Calculated properties

- monolayer MoSe2, etch step ClF3(g) → ClF2 (near the surface, with no covalent bond to it) + F (on 1 Se), where the ClF2 is held as an anion (ClF3 breaking its Cl-F bond), 1.51 nm² cell: r2SCAN+rVV10 ZPE correction to the activation energy from the adsorbed state -0.03 eV, transition-state ZPVE relative to that of the separated reactants -0.03 eV, zero-point contribution to the adsorption energy of the reactant 0 eV, zero-point vibrational energy (ZPVE) contribution to the reaction energy from isolated reactants to product -0.02 eV
- H-covered InN(0001)-(2×2) surface with N adatoms, reaction NH2(g) + H* → NH3(g) (abstraction by a radical) at a surface N adatom, 1.30 nm² cell: r2SCAN+rVV10 (remark: the surface has already gained unpaired spins) zero-point energy correction to the activation energy from the adsorbed state -0.12 eV, ZPE contribution to the adsorption energy of the precursor state before reaction 0.19 eV
- unpassivated monoclinic WO3(001) surface, reaction TiCl4 → TiCl3* + Cl* (dissociative adsorption), 1.08 nm² cell: r2SCAN+rVV10 zero-point energy correction to the activation energy from the adsorbed state -0.01 eV, change in the transition-state energy on including ZPE, versus separated reactants 0.02 eV, ZPE contribution to the adsorption energy of the precursor state before reaction 0.03 eV, zero-point correction to ΔE_rxn, from the separated reactants to the product 0.03 eV
- clean monoclinic HfO2 (-111) surface, reaction N2H4 → NHNH2* + H* (dissociative adsorption), 1.31 nm² cell: r2SCAN+rVV10 zero-point energy correction to the activation barrier from the adsorbed state -0.14 eV, vibrational zero-point contribution to the saddle-point energy relative to the reactants at infinite separation -0.02 eV, zero-point vibrational energy (ZPVE) correction to the adsorption energy prior to reaction 0.12 eV, zero-point-energy change from the separated reactants to the product 0.01 eV
- otherwise clean Ge(001)-2×1 with one Ga atom as the first atom's dimer partner, reaction Cl* + H* → HCl(g) (recombinative desorption) at neighbouring atoms of two dimers in one row (Ge-Cl and Ge-H), 2.56 nm² cell: r2SCAN+rVV10 (remark: the saddle may be that of another motion) ZPVE correction to the activation barrier -0.04 eV
- (2×2) reconstruction of clean InP(111)A, reaction CCl4(g) → CCl3* + Cl* (dissociative adsorption; CCl3 goes to the P atom and Cl to the In atom) at two bonded surface atoms (bare In and bare P), 1.80 nm² cell: r2SCAN+rVV10 zero-point energy correction to the activation energy from the adsorbed state -0.03 eV, change in the transition-state energy on including ZPE, versus separated reactants -0.02 eV, ZPE contribution to the adsorption energy of the precursor state before reaction 0.01 eV, zero-point correction to ΔE_rxn, from the separated reactants to the product 0.01 eV
- H-terminated Si(111), reaction SnH4(g) + H* → SnH3* + H2(g) (exchange with a surface group; the molecule's Sn atom gives one of its own H atoms to the leaving group, and takes the surface's) at a surface Si atom, 1.15 nm² cell: r2SCAN+rVV10 zero-point energy correction to the activation barrier from the adsorbed state -0.10 eV, vibrational zero-point contribution to the saddle-point energy relative to the reactants at infinite separation -0.08 eV, zero-point vibrational energy (ZPVE) correction to the adsorption energy prior to reaction 0.02 eV, change in zero-point energy from isolated reactants to isolated products -0.09 eV
- H-terminated Ge(001)-(2×1) except at the reaction site, reaction SiH3* + H* → SiH2* + H2(g) (elimination from an adsorbed fragment; the group's H leaves with the other site's H) at neighbouring atoms of two dimers in one row (Ge-SiH3 and Ge-H), 2.56 nm² cell: r2SCAN+rVV10 ZPVE correction to the activation barrier -0.14 eV
- Ta-terminated θ-TaN(0001) surface, free of adsorbates, etch step NF3(g) → 2 F (each on 3 Ta) + NF (on 3 Ta) (NF3 breaking its N-F bond), 0.89 nm² cell: r2SCAN+rVV10 (remark: the surface is metastable, as it has a lower form) zero-point correction to the activation barrier from the adsorbed state -0.04 eV
- clean Si(001)-(2×1), reaction Ge2H6(g) → Ge2H5* + H* (dissociative adsorption) at the two atoms of one dimer (bare Ge and bare Ge), 2.36 nm² cell: r2SCAN+rVV10 zero-point energy correction to the activation energy from the adsorbed state -0.04 eV, ZPE contribution to the adsorption energy of the precursor state before reaction -0.02 eV
- uncovered Cu(110) surface, etch step CHF3(g) → CHF2 (on 2 Cu) + F (on 2 Cu) (CHF3 breaking its C-F bond), 1.08 nm² cell: r2SCAN+rVV10 zero-point correction to the activation barrier from the adsorbed state -0.12 eV, difference in zero-point vibrational energy between the transition state and the separated reactants -0.11 eV, zero-point energy contribution to the adsorption energy prior to reaction 0.01 eV, change in zero-point energy from the separated reactants to the product -0.08 eV
- fluorinated wurtzite ZnO (10-10) surface with an F coverage of 11.9 nm⁻², ligand transfer F* + MoO2Cl2 → Cl* + MoO2FCl, which hands Cl to a top Zn atom (originally bonded to 4 F and 1 O), 1.34 nm² cell: r2SCAN+rVV10 (remark: other bonds change too; the surface is metastable, as it has a lower form) zero-point correction to the activation barrier from the adsorbed state -0.02 eV, difference in zero-point vibrational energy between the transition state and the separated reactants 0.02 eV, zero-point energy contribution to the adsorption energy prior to reaction 0.04 eV, zero-point vibrational energy correction to the overall reaction energy, separated reactants to separated products 0.00 eV
- otherwise H-covered 2×1 surface of 3C-SiC(001), reaction SiF4(g) → SiF3* + F* (dissociative adsorption) at the two atoms of one dimer (bare Si and bare Si), 1.52 nm² cell: r2SCAN+rVV10 zero-point energy correction to the activation energy from the adsorbed state 0.00 eV, change in the transition-state energy on including ZPE, versus separated reactants 0.02 eV, ZPE contribution to the adsorption energy of the precursor state before reaction 0.02 eV, zero-point correction to ΔE_rxn, from the separated reactants to the product 0.05 eV
- hydroxylated (001) surface of anatase TiO2, bearing 4.7 terminal OH groups per square nanometre, reaction O-H* + O-Ti(C5Me5)(OMe)2* → (O)2Ti(C5Me5)(OMe)* + MeOH (later ligand exchange; following O-H* + Ti(C5Me5)(OMe)3 → O-Ti(C5Me5)(OMe)2* + MeOH; the grafted Ti is bonded to one O of the surface), 1.28 nm² cell: r2SCAN+rVV10 ZPVE correction to the activation barrier 0.00 eV, ΔZPE of reaction (to separated products) -0.03 eV
- β-Si3N4(0001) with respective NH2 and NH surface densities of 6.0 and 6.0 nm⁻², reaction N-SiF3* + NH3 → N-SiF2(NH2)* + HF (co-reactant's ligand exchange; following N-H* + SiF4 → N-SiF3* + HF; the grafted Si is bonded to one NH of the surface), 1.50 nm² cell: r2SCAN+rVV10 zero-point energy correction to the activation barrier from the adsorbed state -0.14 eV, vibrational zero-point contribution to the saddle-point energy relative to the reactants at infinite separation 0.04 eV, zero-point vibrational energy (ZPVE) correction to the adsorption energy prior to reaction 0.17 eV, change in zero-point energy from isolated reactants to isolated products -0.04 eV
- a-SiO2 (1.4 free OH nm⁻²), etch step (*O)3Si(OH) + HF(g) + NH3(g) → (*O)3SiF + H2O(g) + NH3(g) (HF replacing OH, with NH3 as the proton's relay), at the Si that starts bonded to O at 1.62, O at 1.63, O at 1.65 and O at 1.66 Å, whose 1.62 Å bond breaks, 1.45 nm² cell: r2SCAN+rVV10 (remark: one patch of a glass that a learned potential made; one site of one small amorphous model; the surface is metastable, as it has a lower form) ZPE correction to the activation energy from the adsorbed state 0.00 eV, transition-state ZPVE relative to that of the separated reactants 0.18 eV, vibrational zero-point term in the energy of co-adsorption of both unreacted molecules 0.17 eV, zero-point contribution to ΔE_rxn from separated reactants to separated products 0.02 eV